DFT results

[r2SCAN+SOC] orthorhombic La₃Pt₄Zn₄ in Immm, r2SCAN-optimized geometry with lattice parameters a < b < c: areal ballistic conductance for transport normal to the (001) plane = 0.251 ×10¹⁵ S/m², areal ballistic conductance for transport normal to the (100) plane = 0.435 ×10¹⁵ S/m², areal ballistic conductance for transport normal to the (010) plane = 0.322 ×10¹⁵ S/m², areal ballistic conductance for transport normal to the (110) plane = 0.431 ×10¹⁵ S/m², areal ballistic conductance for transport normal to the (101) plane = 0.425 ×10¹⁵ S/m², areal ballistic conductance for transport normal to the (011) plane = 0.306 ×10¹⁵ S/m²
[r2SCAN meta-GGA] La2MgCu2 in P4/mbm, r2SCAN structure: areal ballistic conductance for transport normal to the (001) plane = 0.468 ×10¹⁵ S/m², areal ballistic conductance for transport normal to the (100) plane = 0.460 ×10¹⁵ S/m², areal ballistic conductance for transport normal to the (110) plane = 0.446 ×10¹⁵ S/m², areal ballistic conductance for transport normal to the (101) plane = 0.476 ×10¹⁵ S/m², areal ballistic conductance for transport normal to the (111) plane = 0.475 ×10¹⁵ S/m²
[r2SCAN meta-GGA] Ti3B4 in Immm, r2SCAN structure, axes a < b < c: areal ballistic conductance for transport normal to the (111) plane = 0.611 ×10¹⁵ S/m²
[r2SCAN meta-GGA] SrPdCd2 in Cmcm, r2SCAN structure, axes a < c < b: areal ballistic conductance for transport normal to the (001) plane = 0.564 ×10¹⁵ S/m², areal ballistic conductance for transport normal to the (100) plane = 0.481 ×10¹⁵ S/m², areal ballistic conductance for transport normal to the (010) plane = 0.318 ×10¹⁵ S/m², areal ballistic conductance for transport normal to the (110) plane = 0.482 ×10¹⁵ S/m², areal ballistic conductance for transport normal to the (101) plane = 0.522 ×10¹⁵ S/m², areal ballistic conductance for transport normal to the (011) plane = 0.506 ×10¹⁵ S/m²
[r2SCAN+SOC] ThSi2-type barium digermanide, r2SCAN-relaxed structure: areal ballistic conductance for transport normal to the (001) plane = 0.176 ×10¹⁵ S/m², areal ballistic conductance for transport normal to the (100) plane = 0.240 ×10¹⁵ S/m², areal ballistic conductance for transport normal to the (110) plane = 0.253 ×10¹⁵ S/m², areal ballistic conductance for transport normal to the (101) plane = 0.238 ×10¹⁵ S/m², areal ballistic conductance for transport normal to the (111) plane = 0.252 ×10¹⁵ S/m²
[GGA-PBEsol] tetragonal CdTi₂ in I4/mmm, r2SCAN-relaxed structure: areal ballistic conductance for transport normal to the (001) plane = 0.283 ×10¹⁵ S/m², areal ballistic conductance for transport normal to the (100) plane = 0.439 ×10¹⁵ S/m², areal ballistic conductance for transport normal to the (110) plane = 0.468 ×10¹⁵ S/m², areal ballistic conductance for transport normal to the (101) plane = 0.436 ×10¹⁵ S/m², areal ballistic conductance for transport normal to the (111) plane = 0.468 ×10¹⁵ S/m²
[LAK] C54 titanium digermanide, axes labelled so that c > b > a (remark: not checked against measurements): areal ballistic conductance for transport normal to the (111) plane = 0.545 ×10¹⁵ S/m², ⟨G/A⟩ in the ballistic limit, averaged over all plane normals = 0.532 ×10¹⁵ S/m²
[r2SCAN+SOC] Mg2Cu in Fddd, with a the shortest axis and c the longest (remark: not checked against measurements): areal ballistic conductance for transport normal to the (001) plane = 0.477 ×10¹⁵ S/m², areal ballistic conductance for transport normal to the (100) plane = 0.589 ×10¹⁵ S/m², areal ballistic conductance for transport normal to the (010) plane = 0.533 ×10¹⁵ S/m², areal ballistic conductance for transport normal to the (110) plane = 0.567 ×10¹⁵ S/m², areal ballistic conductance for transport normal to the (101) plane = 0.583 ×10¹⁵ S/m², areal ballistic conductance for transport normal to the (011) plane = 0.518 ×10¹⁵ S/m²
[HSE06 hybrid DFT] ZrBr in R-3m, r2SCAN structure (remark: without dispersion, so weakly bound layers or chains may lie too far apart; its Fermi surface is small, so slight doping could change this greatly; it has a gap, or nearly one, in some functional, so may be no metal): areal ballistic conductance for transport normal to the (0001) plane = 0.00185 ×10¹⁵ S/m², areal ballistic conductance for transport normal to the (101̄0) plane = 0.0213 ×10¹⁵ S/m², areal ballistic conductance for transport normal to the (112̄0) plane = 0.0211 ×10¹⁵ S/m², areal ballistic conductance for transport normal to the (101̄1) plane = 0.0212 ×10¹⁵ S/m²
[HSE06 hybrid DFT] tetragonal B₂GeIr₅Mg₂ in P4/mbm, r2SCAN-relaxed structure: areal ballistic conductance for transport normal to the (001) plane = 0.367 ×10¹⁵ S/m², areal ballistic conductance for transport normal to the (100) plane = 0.207 ×10¹⁵ S/m², areal ballistic conductance for transport normal to the (110) plane = 0.198 ×10¹⁵ S/m², areal ballistic conductance for transport normal to the (101) plane = 0.357 ×10¹⁵ S/m², areal ballistic conductance for transport normal to the (111) plane = 0.349 ×10¹⁵ S/m²
[HSE06 hybrid DFT] orthorhombic CaGe in Cmcm, geometry optimized at the r²SCAN level, axis convention c < a < b: areal ballistic conductance for transport normal to the (111) plane = 0.271 ×10¹⁵ S/m²
[HSE06 hybrid DFT] orthorhombic LuSn₂ in Cmcm, geometry optimized at the r²SCAN level, axis convention c < a < b: areal ballistic conductance for transport normal to the (111) plane = 0.522 ×10¹⁵ S/m²
[HSE06 hybrid DFT] orthorhombic B₄Ca₂Rh₅ in Fmmm, r2SCAN-optimized geometry with lattice parameters a < b < c: areal ballistic conductance for transport normal to the (111) plane = 0.388 ×10¹⁵ S/m²
[r2SCAN meta-GGA] orthorhombic Ga₂Mg in Pbam, geometry optimized at the r²SCAN level, axis convention c < a < b: areal ballistic conductance for transport normal to the (111) plane = 0.496 ×10¹⁵ S/m²
[HSE06 hybrid DFT] HfNi4As2 in P42/mnm, r2SCAN structure: areal ballistic conductance for transport normal to the (001) plane = 0.702 ×10¹⁵ S/m², areal ballistic conductance for transport normal to the (100) plane = 0.566 ×10¹⁵ S/m², areal ballistic conductance for transport normal to the (110) plane = 0.578 ×10¹⁵ S/m², areal ballistic conductance for transport normal to the (101) plane = 0.676 ×10¹⁵ S/m², areal ballistic conductance for transport normal to the (111) plane = 0.655 ×10¹⁵ S/m²
[HSE06 hybrid DFT] orthorhombic copper diselenide, geometry optimized at the r²SCAN level, axis convention c < a < b: areal ballistic conductance for transport normal to the (001) plane = 0.523 ×10¹⁵ S/m², areal ballistic conductance for transport normal to the (100) plane = 0.616 ×10¹⁵ S/m², areal ballistic conductance for transport normal to the (010) plane = 0.445 ×10¹⁵ S/m², areal ballistic conductance for transport normal to the (110) plane = 0.586 ×10¹⁵ S/m², areal ballistic conductance for transport normal to the (101) plane = 0.558 ×10¹⁵ S/m², areal ballistic conductance for transport normal to the (011) plane = 0.532 ×10¹⁵ S/m²